| Crystal | Space group | Theory | RMS Fermi velocity v_F,rms [10⁵ m/s] | a-axis plasma energy ħω_p [eV] | Drude plasma frequency for E ∥ b [eV] | ω_p (E ∥ c) [eV] |
|---|---|---|---|---|---|---|
| BaLaPb6 | P4/mmm | DFT (r2SCAN) | 8.14 | 5.46 | 5.46 | 5.84 |
| gamma-titanium aluminide | - | DFT (r2SCAN) | 3.85 | 4.50 | 4.50 | 3.68 |
| Ti3TaC4 | Pm-3m, no. 221 | DFT (r2SCAN) | 7.15 | 5.22 | 5.22 | 5.22 |
| VMo3 | Fm-3m, no. 225 | DFT (r2SCAN) | 8.11 | 7.44 | 7.44 | 7.44 |
| ScZrSn | P4/nmm, no. 129 | DFT (r2SCAN) | 3.58 | 3.18 | 3.18 | 1.43 |
| L10 MnPd | - | DFT (r2SCAN) | 6.16 | 2.90 | 2.90 | 2.53 |
| Hf2MoIr | Fm-3m, no. 225 | DFT (r2SCAN) | 4.02 | 5.36 | 5.36 | 5.36 |
| Th2Sb3Se | P4mm, no. 99 | DFT (r2SCAN) | 10.18 | 5.58 | 5.58 | 0.88 |
| WRh | Pmma, no. 51 | DFT (r2SCAN) | 6.04 | 6.45 | 7.40 | 6.28 |
| Y2Rh3In | R-3m, no. 166 | DFT (r2SCAN) | 4.43 | 3.22 | 3.22 | 4.72 |
| Sr2Ir2Ge | C2/c | DFT (r2SCAN) | 3.70 | 1.28 | 1.31 | 2.54 |
| AgAl3 | Pmmn, no. 59 | DFT (r2SCAN) | 12.06 | 7.93 | 9.38 | 6.47 |
| Sc3CoC4 | Immm, no. 71 | DFT (r2SCAN) | 2.87 | 2.62 | 2.64 | 1.29 |
| Pd4Si | Cmmm, no. 65 | DFT (r2SCAN) | 6.85 | 6.08 | 5.34 | 4.62 |
| Rh2SnAs | P21/c, no. 14 | DFT (r2SCAN) | 3.88 | 2.63 | 1.51 | 1.48 |
| Hf2Au | I4/mmm, no. 139 | DFT (r2SCAN) | 6.36 | 4.06 | 4.06 | 3.21 |
| NiIrB | P21/m, no. 11 | DFT (r2SCAN) | 4.86 | 4.35 | 6.82 | 5.08 |
| Hf5N2 | R-3m, no. 166 | DFT (r2SCAN) | 2.95 | 3.52 | 3.52 | 3.35 |
| NaSr2Au4 | R-3m, no. 166 | DFT (r2SCAN) | 6.13 | 4.10 | 4.10 | 3.75 |
| MgNi4Al8 | I4/mmm, no. 139 | DFT (r2SCAN) | 5.67 | 4.80 | 4.80 | 4.08 |
| Ti2Al4C5 | R-3m, no. 166 | DFT (r2SCAN) | 3.91 | 3.11 | 3.11 | 0.77 |
| Ir2Si | Pnma, no. 62 | DFT (r2SCAN) | 3.45 | 3.43 | 3.35 | 2.72 |
| Zr4C3N | R-3m, no. 166 | DFT (r2SCAN) | 8.47 | 4.88 | 4.88 | 3.24 |
| Th4B2C4O | C2/m, no. 12 | DFT (r2SCAN) | 3.32 | 2.23 | 2.22 | 1.71 |